Calculated properties

compound & space group & system & method & result \\
\hline
Mg$_{14}$MnGa & P-6m2 & neutral N at an interstitial site, 48-atom cell & GGA-PBEsol & density of electronic states g(E) within roughly 0.4 eV on either side of the Fermi level 0.444 states/eV per atom; degree of spin polarisation around E$_{F}$ -18.96 %; maximum spin magnetic moment on a single atom 3.840 μ_B \\
S$_{2}$Se$_{2}$VW & P1, #1 & neutral vacant Se site (site 2 of 4), 24-atom cell & r2SCAN-L & density of electronic states g(E) within roughly 0.4 eV on either side of the Fermi level 0.463 states/eV per atom \\